We ran PBEsol + Boltzmann transport with a constant mean free path on OsHfSi (Ima2, orthorhombic) (r2SCAN-optimized geometry with lattice parameters c < a < b) (remark: not checked against measurements) and found that its transverse orbital magnetoresistance ratio averaged over three axes for field times mean free path of 100 T nm is 1.8 %, its transverse orbital magnetoresistance ratio averaged over three axes for field times mean free path of 1000 T nm is 42 %, its longitudinal orbital magnetoresistance Δρ/ρ at Bℓ = 100 T nm, averaged over three axes is 0.45 % and its longitudinal orbital magnetoresistance Δρ/ρ at Bℓ = 1000 T nm, averaged over three axes is 9.9 %.
When MoO2Cl2 bound to hydroxylated monoclinic ZrO2(-111), areal density of bridging OH 4.5/nm² (adsorbed without dissociation, 0.75/nm²) is calculated with r²SCAN+rVV10 (remark: a bond of the surface opens), the E_def,surf is 1.53 eV, the deformation energy of the adsorbate is 2.12 eV, the interaction energy between the deformed adsorbate and the deformed surface is -6.32 eV, the change in nonlocal dispersion energy on adsorption is -0.50 eV, the ΔZPE_ads is 0.03 eV and the highest harmonic wavenumber of the adsorbate is 954 1/cm.
We ran rev-vdW-DF2 with spin-orbit coupling on a 4-layer stack of InSe in AbbA BccB CaaC BccB stacking (stacking listed bottom to top, anions in uppercase) (remark: not checked against measurements) and found that its mean electrostatic potential at the atomic positions in layer 2 referenced to that in layer 1 (bottom layer counted first) is 11.2 mV, its mean electrostatic potential at the atomic positions in layer 3 referenced to that in layer 2 (bottom layer counted first) is -9.5 mV and its mean electrostatic potential at the atomic positions in layer 4 referenced to that in layer 3 (bottom layer counted first) is -8.6 mV.
When a Zn atom (neighbours O at 1.95, 1.96 and 1.97 Å; H at 1.64 Å; nearest metal Zn at 2.77 Å; 1.64 Å from the defect) at interstitial H (charge -1; as H on metal; nearest metals Zn at 1.6 Å, Zn at 1.7 Å, Ga at 2.3 Å, Zn at 2.9 Å and Zn at 3.0 Å) in amorphous multicomponent oxide with In, Ga and Zn cations in a mole ratio of 1:3:6 is calculated with r²SCAN (remark: such values missed their lab check; a learned potential made the glass; usually not the lowest form at this charge), the C_Q (e²qQ/h) of ⁶⁷Zn is 19.1 MHz and the quadrupolar asymmetry parameter ηQ is 0.37.